Computed values

Q: What does r2SCAN+rVV10 give for monoclinic C₁₂H₁₂CdI₂N₂ (C2/c)?
A: The bulk modulus is 12 GPa.